Computed values

transition-state theory on optB88-vdW//r2SCAN+rVV10 (no better than guessing on published processes) run on bare Ru(0001) versus amorphous TiO2 with 4.1 OH per nm², initial uptake of bis(ethylcyclopentadienyl)ruthenium with no inhibitor, precursor at 10 Pa (remark: r2SCAN+rVV10 missed its lab check on sticking probabilities; first steps on ideal surfaces, not a film's selectivity; one patch of a glass that a learned potential made; the limits are for a further step that takes 1 s or no time; this approach missed its lab check on selectivity; uptake on Ru(0001) may be too high) finished: lower estimate of log10 of the relative uptake rate, Ru(0001) vs. TiO2, at T = 150 °C = 0.0, upper end of the range of log10(rate on Ru(0001) / rate on TiO2) for uptake at 150 °C = 11.5